Relaxed structures from a DFT study of CH2C(CH)N adsorbed on Co/Si-terminated CoSi2(110)

They can include metastable forms and reference structures, such as a clean host or a free molecule. Learned potentials proposed many of the starting structures, and made any amorphous part.

A slab (C3Co30H3NSi60), relaxed in rev-vdW-DF2 with the first 54 atoms held:
97
Lattice="11.3475 0 0 -3.7825 10.6985 0 0 0 22.5" pbc="T T F"
Co 0 0 6
Si 6.935 0.446 6
Si 9.456 1.337 6
Co 5.043 1.783 6
Si 0.63 2.229 6
Si 3.152 3.12 6
Co -1.261 3.566 6
Si 5.674 4.012 6
Si 8.195 4.904 6
Co 3.783 5.349 6
Si -0.63 5.795 6
Si 1.891 6.687 6
Co -2.522 7.132 6
Si 4.413 7.578 6
Si 6.935 8.47 6
Co 2.522 8.915 6
Si -1.891 9.361 6
Si 0.63 10.253 6
Si 1.261 0.446 7.891
Co 8.195 0.892 7.891
Si 3.783 1.337 7.891
Si 6.304 2.229 7.891
Co 1.891 2.675 7.891
Si 8.826 3.12 7.891
Si 0 4.012 7.891
Co 6.935 4.458 7.891
Si 2.522 4.904 7.891
Si 5.043 5.795 7.891
Co 0.63 6.241 7.891
Si 7.565 6.687 7.891
Si -1.261 7.578 7.891
Co 5.674 8.024 7.891
Si 1.261 8.47 7.891
Si 3.782 9.361 7.891
Co -0.63 9.807 7.891
Si 6.304 10.253 7.891
Co 0 0 9.783
Si 6.935 0.446 9.783
Si 9.456 1.337 9.783
Co 5.043 1.783 9.783
Si 0.63 2.229 9.783
Si 3.152 3.12 9.783
Co -1.261 3.566 9.783
Si 5.674 4.012 9.783
Si 8.195 4.904 9.783
Co 3.783 5.349 9.783
Si -0.63 5.795 9.783
Si 1.891 6.687 9.783
Co -2.522 7.132 9.783
Si 4.413 7.578 9.783
Si 6.935 8.47 9.783
Co 2.522 8.915 9.783
Si -1.891 9.361 9.783
Si 0.63 10.253 9.783
Co 8.21 0.885 11.616
Co 6.913 4.449 11.628
Co 0.625 6.254 11.645
Co 5.681 8.032 11.598
Si 1.269 0.436 11.671
Si 3.788 1.323 11.668
Si 6.317 2.22 11.676
Si 8.811 3.122 11.698
Si -0.046 4.012 11.71
Si 2.562 4.937 11.723
Si 5.038 5.807 11.704
Si 7.556 6.674 11.681
Si -1.27 7.592 11.695
Si 1.268 8.475 11.696
Si 3.783 9.354 11.685
Co -0.628 9.806 11.652
Si 6.308 10.251 11.679
Co 1.895 2.707 11.78
Si 6.97 0.431 13.533
Co 5.086 1.766 13.51
Si 0.499 2.201 13.499
Si -0.739 5.758 13.46
Si 1.944 6.699 13.516
Co 8.785 7.122 13.536
Si 6.894 8.451 13.54
Si -1.922 9.345 13.521
Si 0.677 10.247 13.524
Co 7.549 10.681 13.529
Si 9.401 1.271 13.571
Si 3.251 3.105 13.578
Co 9.95 3.55 13.609
Si 5.697 4.01 13.582
Si 8.088 4.898 13.587
Si 4.507 7.619 13.55
Co 2.557 8.901 13.556
Co 3.826 5.444 13.659
N 0.774 5.679 14.513
C 2.727 4.315 14.926
C 1.263 4.527 14.956
C 0.346 3.384 15.139
H -0.712 3.703 15.402
H 0.648 2.675 15.926
H 3.206 4.099 15.894

A slab (C3Co30H3NSi60), relaxed in rev-vdW-DF2 with the first 54 atoms held:
97
Lattice="11.3475 0 0 -3.7825 10.6985 0 0 0 22.5" pbc="T T F"
Co 0 0 6
Si 6.935 0.446 6
Si 9.456 1.337 6
Co 5.043 1.783 6
Si 0.63 2.229 6
Si 3.152 3.12 6
Co -1.261 3.566 6
Si 5.674 4.012 6
Si 8.195 4.904 6
Co 3.783 5.349 6
Si -0.63 5.795 6
Si 1.891 6.687 6
Co -2.522 7.132 6
Si 4.413 7.578 6
Si 6.935 8.47 6
Co 2.522 8.915 6
Si -1.891 9.361 6
Si 0.63 10.253 6
Si 1.261 0.446 7.891
Co 8.195 0.892 7.891
Si 3.783 1.337 7.891
Si 6.304 2.229 7.891
Co 1.891 2.675 7.891
Si 8.826 3.12 7.891
Si 0 4.012 7.891
Co 6.935 4.458 7.891
Si 2.522 4.904 7.891
Si 5.043 5.795 7.891
Co 0.63 6.241 7.891
Si 7.565 6.687 7.891
Si -1.261 7.578 7.891
Co 5.674 8.024 7.891
Si 1.261 8.47 7.891
Si 3.782 9.361 7.891
Co -0.63 9.807 7.891
Si 6.304 10.253 7.891
Co 0 0 9.783
Si 6.935 0.446 9.783
Si 9.456 1.337 9.783
Co 5.043 1.783 9.783
Si 0.63 2.229 9.783
Si 3.152 3.12 9.783
Co -1.261 3.566 9.783
Si 5.674 4.012 9.783
Si 8.195 4.904 9.783
Co 3.783 5.349 9.783
Si -0.63 5.795 9.783
Si 1.891 6.687 9.783
Co -2.522 7.132 9.783
Si 4.413 7.578 9.783
Si 6.935 8.47 9.783
Co 2.522 8.915 9.783
Si -1.891 9.361 9.783
Si 0.63 10.253 9.783
Co 8.231 0.917 11.637
Co 6.924 4.471 11.621
Co 5.654 8.03 11.611
Co -0.624 9.796 11.643
Si 1.268 0.414 11.659
Si 3.798 1.312 11.671
Si 6.325 2.238 11.667
Si 8.833 3.154 11.699
Si -0.019 4.031 11.68
Si 2.541 4.92 11.724
Si 5.038 5.806 11.702
Co 0.625 6.245 11.661
Si 7.554 6.7 11.687
Si -1.276 7.582 11.704
Si 1.272 8.477 11.703
Si 3.79 9.382 11.671
Si 6.312 10.251 11.687
Co 1.882 2.674 11.762
Si 7 0.466 13.538
Co 5.097 1.772 13.516
Si 3.288 3.153 13.495
Si 8.17 4.914 13.536
Si 1.946 6.73 13.513
Si 6.869 8.464 13.534
Co 2.57 8.96 13.533
Si -1.899 9.368 13.525
Si 0.659 10.261 13.517
Co 7.557 10.67 13.547
Si 9.471 1.354 13.554
Si 0.626 2.113 13.569
Co -1.281 3.647 13.588
Si 5.758 3.996 13.568
Co 3.883 5.394 13.589
Si -0.692 5.903 13.58
Co 8.761 7.167 13.551
Si 4.456 7.617 13.583
N 0.335 3.516 14.627
C 0.782 5.885 14.836
C 1.192 4.458 14.961
C 2.618 4.098 15.162
H 3.238 4.983 15.473
H 0.729 6.441 15.785
H 2.8 3.324 15.926

A slab (C3Co30H3NSi60), relaxed in rev-vdW-DF2 with the first 54 atoms held:
97
Lattice="11.3475 0 0 -3.7825 10.6985 0 0 0 22.5" pbc="T T F"
Co 0 0 6
Si 6.935 0.446 6
Si 9.456 1.337 6
Co 5.043 1.783 6
Si 0.63 2.229 6
Si 3.152 3.12 6
Co -1.261 3.566 6
Si 5.674 4.012 6
Si 8.195 4.904 6
Co 3.783 5.349 6
Si -0.63 5.795 6
Si 1.891 6.687 6
Co -2.522 7.132 6
Si 4.413 7.578 6
Si 6.935 8.47 6
Co 2.522 8.915 6
Si -1.891 9.361 6
Si 0.63 10.253 6
Si 1.261 0.446 7.891
Co 8.195 0.892 7.891
Si 3.783 1.337 7.891
Si 6.304 2.229 7.891
Co 1.891 2.675 7.891
Si 8.826 3.12 7.891
Si 0 4.012 7.891
Co 6.935 4.458 7.891
Si 2.522 4.904 7.891
Si 5.043 5.795 7.891
Co 0.63 6.241 7.891
Si 7.565 6.687 7.891
Si -1.261 7.578 7.891
Co 5.674 8.024 7.891
Si 1.261 8.47 7.891
Si 3.782 9.361 7.891
Co -0.63 9.807 7.891
Si 6.304 10.253 7.891
Co 0 0 9.783
Si 6.935 0.446 9.783
Si 9.456 1.337 9.783
Co 5.043 1.783 9.783
Si 0.63 2.229 9.783
Si 3.152 3.12 9.783
Co -1.261 3.566 9.783
Si 5.674 4.012 9.783
Si 8.195 4.904 9.783
Co 3.783 5.349 9.783
Si -0.63 5.795 9.783
Si 1.891 6.687 9.783
Co -2.522 7.132 9.783
Si 4.413 7.578 9.783
Si 6.935 8.47 9.783
Co 2.522 8.915 9.783
Si -1.891 9.361 9.783
Si 0.63 10.253 9.783
Co 1.842 2.698 11.645
Co 0.617 6.238 11.598
Co 5.68 8.008 11.648
Co -0.601 9.831 11.621
Si 1.275 0.457 11.672
Co 8.21 0.886 11.747
Si 3.764 1.378 11.691
Si 6.276 2.226 11.695
Si 8.841 3.099 11.689
Si -0.048 4.025 11.733
Co 6.923 4.446 11.739
Si 2.516 4.912 11.687
Si 5.025 5.793 11.698
Si 7.573 6.727 11.659
Si -1.251 7.6 11.674
Si 1.261 8.461 11.678
Si 3.793 9.319 11.651
Si 6.324 10.23 11.669
Si 8.309 5.055 13.348
Co 0.043 0.001 13.517
Si 6.94 0.306 13.522
Si 3.121 3.126 13.541
Co 3.748 5.372 13.55
Si 1.841 6.662 13.527
Si 4.4 7.576 13.531
Si 6.965 8.489 13.508
Co 2.503 8.873 13.53
Si -1.834 9.415 13.526
Si 0.641 10.242 13.541
Si 9.523 1.285 13.646
Co 4.986 1.831 13.584
Si 0.61 2.26 13.565
Co 9.998 3.659 13.641
Si -0.558 5.847 13.559
Co -2.478 7.193 13.55
Si 5.659 4.126 13.691
N 6.595 1.615 14.629
C 8.843 2.451 14.943
C 7.394 2.583 15.055
C 6.656 3.827 15.41
H 9.43 2.728 15.833
H 7.275 4.661 15.769
H 5.849 3.62 16.133
